DFT results

tetragonal BaS3 (P-42_1m)
functional: r2SCAN+rVV10
lowest optical phonon frequency at Γ: 76 cm^-1
max. Gamma-point phonon frequency (incl. LO/TO splitting): 473 cm^-1

cubic YOsBeH6 (F-43m)
functional: DFT (PBEsol)
lowest optical phonon frequency at Γ: 161 cm^-1
maximum zone-center phonon frequency without the nonanalytic correction: 1858 cm^-1
vibrational frequency of hydrogen moving in phase with its own copies: 1084 cm^-1

cubic MoTc (Pm-3m)
functional: r2SCAN meta-GGA
lowest optical phonon frequency at Γ: -75 cm^-1
maximum zone-center phonon frequency without the nonanalytic correction: -75 cm^-1

monoclinic CsAuP (C2/m)
functional: r2SCAN+rVV10
lowest optical phonon frequency at Γ: 51 cm^-1
max. Gamma-point phonon frequency (incl. LO/TO splitting): 394 cm^-1

monoclinic Na2AlBS4 (P2/c)
functional: r2SCAN+rVV10
lowest optical phonon frequency at Γ: 20 cm^-1
max. Gamma-point phonon frequency (incl. LO/TO splitting): 714 cm^-1
average polar-mode frequency ⟨ω⟩: 24 cm^-1

Li2PdI6 (C2/m)
functional: r2SCAN+rVV10
lowest optical phonon frequency at Γ: 27 cm^-1
max. Gamma-point phonon frequency (incl. LO/TO splitting): 320 cm^-1

orthorhombic LiTlTe (Pnma)
functional: r2SCAN+rVV10
lowest optical phonon frequency at Γ: 28 cm^-1
max. Gamma-point phonon frequency (incl. LO/TO splitting): 304 cm^-1

elpasolite Cs2AgBiBr6
functional: r2SCAN+rVV10
lowest optical phonon frequency at Γ: -15 cm^-1
max. Gamma-point phonon frequency (incl. LO/TO splitting): 183 cm^-1

tetragonal SiO2 (I-4m2)
functional: r2SCAN+rVV10
lowest optical phonon frequency at Γ: -17 cm^-1
max. Gamma-point phonon frequency (incl. LO/TO splitting): 1247 cm^-1

rhombohedral Cs4MgGe3Cl12 (R3m)
functional: r2SCAN+rVV10
lowest optical phonon frequency at Γ: 29 cm^-1
max. Gamma-point phonon frequency (incl. LO/TO splitting): 307 cm^-1
average polar-mode frequency ⟨ω⟩: 38 cm^-1

ZrTiS6 (Pm)
functional: r2SCAN+rVV10
lowest optical phonon frequency at Γ: 66 cm^-1
max. Gamma-point phonon frequency (incl. LO/TO splitting): 575 cm^-1

tetragonal Li2NiCuP2 (P-4m2)
functional: DFT (PBEsol)
lowest optical phonon frequency at Γ: 135 cm^-1
maximum zone-center phonon frequency without the nonanalytic correction: 526 cm^-1
phonon ω_rms: 318 cm^-1

hexagonal KAs4O6I (P6/mmm)
functional: r2SCAN+rVV10
lowest optical phonon frequency at Γ: 45 cm^-1
max. Gamma-point phonon frequency (incl. LO/TO splitting): 792 cm^-1
lowest principal static relative permittivity: 7.15

tetragonal Na2O2 (P4_2/mnm)
functional: r2SCAN+rVV10
lowest optical phonon frequency at Γ: 40 cm^-1
max. Gamma-point phonon frequency (incl. LO/TO splitting): 903 cm^-1

MgInCl3 (R-3c)
functional: r2SCAN+rVV10
lowest optical phonon frequency at Γ: -13 cm^-1
max. Gamma-point phonon frequency (incl. LO/TO splitting): 338 cm^-1

orthorhombic KLiPdSb2 (Cmcm)
functional: r2SCAN+rVV10
lowest optical phonon frequency at Γ: 40 cm^-1
max. Gamma-point phonon frequency (incl. LO/TO splitting): 258 cm^-1